According to DFT-r2SCAN, a CoMnTe₂(011̄2) slab (#164) has a surface energy of 0.42 J/m².